VS₃ (space group #2) was studied in LDA, where its largest spin moment on one atom equals 0.811 μB.
BaAg₂HfSe₄ (space group #23) was studied in HSE06, where its calculated smallest direct gap equals 2.030 eV.
Within MS0, LiNi₅ (space group #189) is found to have a net moment of 0.57 μB/atom.
W₃Se₂Te₄ (space group #156) (uniaxial strain ε = +0.8% along [1-100]) was studied in LDA, where its mean electron mass equals 0.45 m_e.